DFT results

| formula | symmetry | experiment | functional | result |
|---|---|---|---|---|
| Sr3CuMnO6 (strontium copper manganese oxide) | C2/c | - | Boltzmann equation in r2SCAN+U | wave-like tunneling fraction of the lattice thermal conductivity at 300 K from the Boltzmann transport equation with r2SCAN+U 7.49 %; mean phonon Γ/ω at 300 K (r2SCAN+U BTE) 1.83 % |
| Cu2NiSiO5 | C2/m | - | Boltzmann equation in r2SCAN+U | wave-like tunneling fraction of the lattice thermal conductivity at 300 K from the Boltzmann transport equation with r2SCAN+U 5.34 %; mean phonon Γ/ω (r2SCAN+U, 300 K) 2.3 % |
| alpha-Ga2O3 | R-3c | Ga2O3 (β, C2/m): thermal conductivity 0.2 W/(cm K), or 20 W/(m K) | Boltzmann equation in r2SCAN+U | wave-like tunneling fraction of the lattice thermal conductivity at 300 K from the Boltzmann transport equation with r2SCAN+U 3.48 %; κ_lat anisotropy ratio (max/min) at 300 K from BTE calculations using r2SCAN with a Hubbard U correction 1.19; smallest principal value of the lattice thermal conductivity tensor at 300 K from the Boltzmann transport equation with r²SCAN+U 14.33 W m-1 K-1; mean phonon Γ/ω at 300 K (r2SCAN+U BTE) 1.95 %; average lattice thermal conductivity at 300 K (r2SCAN+U) 15.21 W m-1 K-1 |
| Co2V2O7 (cobalt vanadium oxide) | P2_1/c | - | Boltzmann equation in r2SCAN+U | wave-like tunneling fraction of the lattice thermal conductivity at 300 K from the Boltzmann transport equation with r2SCAN+U 9.57 %; mean phonon Γ/ω at 300 K (r2SCAN+U BTE) 1.93 % |